First-principles data

r²SCAN gives Th2RhSiP [P63/mmc] a ρ of 9.10 g/cc, an energy relative to competing phases of 27 meV/atom, an atomization energy per atom of 6.37 eV per atom and a Fermi-level density of states of 0.93 per eV per atom.
r²SCAN predicts that Hf3NbPb2C2 [P3m1] has an enthalpy of formation of -0.62 eV per atom.
GGA-PBEsol predicts that La3PbO [Pm-3m] has a V/N of 25.2 Å³ per atom.
HSE06+D3 predicts that Ca2H2O [P-3m1] has an enthalpy of formation of -1.63 eV per atom.
Boltzmann transport with scattering in proportion to the density of states (r2SCAN's bands fitted to HSE06's, with spin-orbit coupling) predicts that CsK2Ag3As2 [R-3m] (temperature: 600, bands: hse06, doping: 20) has a S (n-type, 10²⁰ cm⁻³, 600 K, τ ∝ 1/DOS) of -24 μV/K and a Seebeck coefficient at 600 K and a hole concentration of 10²⁰ cm⁻³ (scattering rate proportional to the DOS) of 99 μV/K.
r2SCAN+rVV10 predicts that Hg4Nb3S6 [P-62m] has an enthalpy of formation of -0.89 eV per atom.
r²SCAN predicts that TiVC [R3m] has a ρ of 5.10 g/cc, an energy relative to competing phases of 106 meV/atom, an atomization energy per atom of 6.25 eV per atom and a Fermi-level density of states of 0.61 per eV per atom.
GGA-PBEsol gives NaCaPt2P2 [P-6m2] an enthalpy of formation of -0.82 eV per atom.
r2SCAN+D4, harmonic predicts that LaSbTe4 [P4mm] has a lowest zone-center optical phonon frequency from r2SCAN (imaginary modes shown as negative) of 22 1/cm, a largest vibrational wavenumber at the Brillouin-zone centre (r2SCAN, LO shift omitted) of 173 1/cm, an ω_min at cell-doubling q-points (r2SCAN, negative if imaginary) of -77 1/cm, a largest imaginary phonon frequency from dispersion-corrected r2SCAN (given as negative, 0 if none) of -77 1/cm and a max. phonon freq. (r2SCAN) of 174 1/cm.
r2SCAN+rVV10 predicts that ZrSCl6 [P-1] has an enthalpy of formation of -1.43 eV per atom.
r2SCAN, for the best-conducting or the mean polarisation gives Mg2Pt [Pnma] a lowest plasmon energy for the electric field along the most conductive direction or averaged over directions of 14.00 eV.
r²SCAN gives Cr4AlGeC2 [P-6m2] a total magnetic moment per atom of 0.00 μB per atom.